Neutral In<sub>Cu</sub> (site 4 of 4) in Ag1 Cu3 In1 (P-1) (30-atom supercell) was studied in rev-vdW-DF2, where its DOS within ~0.4 eV of E<sub>F</sub> equals 0.300 states/eV per atom.
Within N12-SX, a slab cut parallel to the (110) plane of lithium chloride (roughly 12 Å in thickness, outermost Li sites occupied by Cu) is found to have an electron affinity of 3.01 eV.
A neutral vanadium self-interstitial in O12 V1 W4 (I4/mmm) (supercell size: 34 atoms, reference: pure elements) was studied in GGA-PBEsol, where its ΔE<sub>f</sub> equals 0.71 eV.
Within r²SCAN-L, Mg3Ni2PdGa3 (P-6) is found to have a mean atomic volume of 15.0 Å3/atom.